Simulation summary

Compound, Case, Method, Remark, Result
amorphous In-Zn oxide (In:Zn = 1:5), "Zn atom (bonded to 4 O; 3.65 Å from the defect) at an O vacancy holding one H (charge -1; as H on metal; the missing O was bonded to 2 In and 2 Zn; nearest metals Zn at 1.8 Å, In at 2.3 Å, In at 2.4 Å, Zn at 2.7 Å and Zn at 3.6 Å)", r²SCAN, "such values missed their lab check; a learned potential made the glass; it may ionize in a larger cell; metals trap two of the electrons, and in HSE06 such forms are almost never as stable as charge +1", ⁶⁷Zn quadrupole coupling constant (C_Q) -14.2 MHz; ηQ 0.59
amorphous oxide with a metal composition of In:Ga:Zn = 2:1:3, "Zn atom (bonded to 3 O and 1 H; to 4 O without the defect; 1.51 Å from the defect) at an O vacancy holding one H (charge -1; as H on metal; the missing O was bonded to 2 In and 2 Zn; nearest metals Zn at 1.5 Å, In at 1.7 Å, Zn at 2.1 Å, In at 2.5 Å and In at 3.5 Å)", LAK on r2SCAN geometries, "such values missed their lab check; a learned potential made the glass; it may ionize in a larger cell; metals trap two of the electrons, and in HSE06 such forms are almost never as stable as charge +1", ⁶⁷Zn quadrupole coupling constant (C_Q) 25.8 MHz
a-GaZnO (Ga:Zn = 1:5), "Zn atom (bonded to 5 O at 1.94 to 2.32 Å), defect-free, quenched sample 3", HSE06 on r2SCAN geometries, such values missed their lab check; a learned potential made the glass, ⁶⁷Zn quadrupole coupling constant (C_Q) -20.9 MHz
amorphous oxide with a metal composition of In:Ga:Zn = 5:1:6, "Zn atom (bonded to 4 O and 1 H; to 4 O without the defect; 1.72 Å from the defect) at interstitial H (charge -1; as H on metal; nearest metals Zn at 1.6 Å, Zn at 1.7 Å, In at 3.1 Å, In at 3.4 Å and Zn at 3.4 Å)", LAK on r2SCAN geometries, such values missed their lab check; a learned potential made the glass; usually not the lowest form at this charge; includes a lasting rearrangement of the glass, ⁶⁷Zn quadrupole coupling constant (C_Q) -13.4 MHz
a-GaZnO (Ga:Zn = 1:2), "Zn atom (bonded to 4 O; 3.31 Å from the defect) at interstitial H (charge +1; as a hydroxyl; nearest metals Ga at 2.5 Å, Zn at 2.5 Å, Zn at 2.8 Å, Ga at 3.0 Å and Zn at 3.3 Å)", r²SCAN, such values missed their lab check; a learned potential made the glass; includes a lasting rearrangement of the glass, ⁶⁷Zn quadrupole coupling constant (C_Q) -10.6 MHz; ηQ 0.12
amorphous In-Ga-Zn oxide (In:Ga:Zn = 1:3:2), "Zn atom (neighbours O at 1.91, 1.93 and 2.02 Å; H at 1.82 Å; nearest metal Zn at 3.00 Å; 1.82 Å from the defect) at interstitial H (charge -1; as H on metal; nearest metals Zn at 1.8 Å, In at 2.0 Å, Zn at 2.0 Å, Ga at 3.1 Å and Zn at 3.6 Å)", r²SCAN, such values missed their lab check; a learned potential made the glass; usually not the lowest form at this charge; includes a lasting rearrangement of the glass, ⁶⁷Zn quadrupole coupling constant (C_Q) 21.9 MHz; ηQ 0.66
amorphous In-Ga-Zn oxide (In:Ga:Zn = 1:3:6), "Zn atom (bonded to 4 O at 1.94 to 2.08 Å), defect-free, quenched sample 7", r²SCAN, such values missed their lab check; a learned potential made the glass, ⁶⁷Zn quadrupole coupling constant (C_Q) 18.8 MHz; ηQ 0.57
amorphous Ga-Zn oxide (Ga:Zn = 1:1), "Zn atom (bonded to 4 O at 1.91 to 2.11 Å) (the higher in coupling of 2 such), defect-free, quenched sample 7", HSE06 on r2SCAN geometries, such values missed their lab check; a learned potential made the glass, ⁶⁷Zn quadrupole coupling constant (C_Q) 38.2 MHz
amorphous In-Zn oxide (In:Zn = 1:3), "Zn atom (bonded to 4 O; 3.41 Å from the defect) at an O vacancy holding two H (charge 0; as two H on metals; the missing O was bonded to 1 In and 3 Zn; nearest metals In at 2.0 Å, Zn at 2.1 Å, Zn at 2.1 Å, Zn at 2.3 Å and In at 3.3 Å)", LAK on r2SCAN geometries, such values missed their lab check; a learned potential made the glass, ⁶⁷Zn quadrupole coupling constant (C_Q) 9.9 MHz
a-GaZnO (Ga:Zn = 2:1), "Zn atom (bonded to 4 O; 2.93 Å from the defect) at an O vacancy holding one H (charge +1; as H on metal; the missing O was bonded to 3 Ga; nearest metals Ga at 1.7 Å, Ga at 2.1 Å, Ga at 3.0 Å, Ga at 3.0 Å and Zn at 3.1 Å)", r²SCAN, such values missed their lab check; a learned potential made the glass, ⁶⁷Zn quadrupole coupling constant (C_Q) -32.9 MHz; ηQ 0.64
low-density amorphous InGaZnO₄ (5.53 g/cm³), "Zn atom (bonded to 5 O; 2.22 Å from the defect) at an O vacancy with one H 4.3 Å away (charge +1; as H on metal; the missing O was bonded to 3 Ga and 1 Zn; the metals nearest to the vacant site are Ga at 2.1 Å, Zn at 2.2 Å, Ga at 2.4 Å, Ga at 2.5 Å and Ga at 3.1 Å)", LAK on r2SCAN geometries, such values missed their lab check; a learned potential made the glass; the structure isn't a minimum in HSE06, ⁶⁷Zn quadrupole coupling constant (C_Q) 24.7 MHz
a-InZnO (In:Zn = 1:2), "Zn atom (neighbours O at 1.83, 1.88 and 1.99 Å; nearest metal Zn at 2.88 Å; 2.19 Å from the defect) at an O vacancy (charge +2; the missing O was bonded to 2 In and 1 Zn; nearest metals In at 2.1 Å, Zn at 2.2 Å, In at 2.3 Å, Zn at 2.6 Å and Zn at 3.2 Å)", HSE06 on r2SCAN geometries, such values missed their lab check; a learned potential made the glass, ⁶⁷Zn quadrupole coupling constant (C_Q) 51.3 MHz; ηQ 0.69